{"formula": "cubic Mo3Sb", "sg": "No. 223", "case": "biaxial ε_∥ = +1%, (001) plane", "xc": "GGA-PBEsol", "density of states within about 0.2 eV of the Fermi energy [states/eV per atom]": 0.706, "strain-induced change in total energy [meV atom⁻¹]": 4.307, "mean in-plane normal stress in the tension-positive convention [GPa]": 4.371}